Calculated properties

Task: estimate the WC result for monoclinic Zn₇SeSTe₅ in Cm.
Answer: calculated lowest direct bandgap 1.125 eV

Task: estimate the PBE+rVV10L result for a 2D form of TaSe₂.
Answer: DOS within ~0.2 eV of E_F 0.808 states/eV per atom

Task: estimate the PET-OMAD-S (machine-learned potential) result for tetragonal Ba₄PbSn₅O₁₅ in P4/mmm (-1% (001) biaxial strain).
Answer: cell volume per atom 14 Å³/atom

Task: estimate the LAK result for CrTiHfN3 in P3m1.
Answer: calculated band gap E_g 0.0 eV